compound & space group & case & method & remark & result \\
\hline
an extra Ir atom in amorphous Ta40W35Si25 & - & relaxed from the largest voids, mean over sites & r²SCAN & a learned potential made the glass & net Bader charge on Ir at the saddle point of the lowest-barrier jump -1.84 e; Bader volume of Ir at the saddle point of the lowest-barrier hop 20.8 Å³; magnetic moment of Ir at the easiest hop's saddle 0.0 Bohr magnetons; d$_{min}$(Ir–X), X = any atom, at the lowest-energy-barrier saddle point 2.35 angstrom \\
gas-phase reaction CH2F2 → CHF2 + H & - & - & CCSD(T)//PBE0-D3(BJ) & - & BDE at 298 K 425.2 kJ/mol \\
rhodium & Fm-3m & interstitial I ($\mathrm{I_{i}}$) diffusion, the diffusing iodine pushes a host rhodium atom off its site and takes its place along the way & r²SCAN+rVV10 on rescaled r²SCAN geometries & not checked against measurements; the small cell strains the interstitial, raising its energy; the small cell strains the saddle, raising its energy; the barrier differs much at the rougher settings that chose the path & activation barrier for 3D migration neglecting zero-point vibrational energy 0.86 eV; ZPE-corrected 3D migration barrier (ZPE from r2SCAN) 0.83 eV \\
(0001) face of beta-Si$_3$N$_4$ bearing 6.0 NH$_2$ and 6.0 NH species per square nanometre & - & O atom (in O2; bonded to O, and to Si of the surface; accepting an H bond from N) of reacted O3 (split into O2 (on Si) and H2NO (with NH2 from the slab, with no bond to the surface)), adsorbate coverage of 0.67 per nm² & r²SCAN ΔSCF on r²SCAN+rVV10 geometries & its lab check passed, but had no case like this; other products may be lower; less sure, as electrons probably drifted into a level that the hole pulls down & O 1s XPS peak position on a binding-energy scale zeroed at the adsorbate-free surface's vacuum level and calibrated with one measured line 536.70 eV \\